At the MACE-MPA-0+D3(BJ) (machine-learned potential) level, triclinic Ca2C4N4SeS3 (P1) (remark: doubtful: the cell and its end members may not have kept one structure) shows a mixing energy relative to CaC2N2S2 and CaC2N2Se2 in the C2/c structure of 4.229 meV per atom.